{"compound": "amorphous InGaZnO4 (cooled at 270 K/ps)", "system": "O atom (neighbours Ga at 1.85 Å (which has 4 O), Ga at 1.95 Å (5 O), Zn at 2.10 Å (4 O), In at 2.24 Å (5 O); 2.92 Å from the defect) at an O vacancy (charge +2; the missing O was bonded to 2 In and 1 Ga; nearest metals In at 2.6 Å, In at 2.6 Å, Zn at 2.8 Å, In at 2.9 Å and Ga at 3.1 Å)", "method": "r2SCAN", "remark": "not checked against measurements; a learned potential made the glass; without the cell's charged background, about 0.2 eV higher per unit of positive charge; with the core hole its sign may differ", "initial-state O 1s binding-energy shift (relative to its element's mean in the defect-free film) [eV]": 1.30, "initial-state O 1s binding-energy shift (relative to the same atom without the defect) [eV]": 0.64}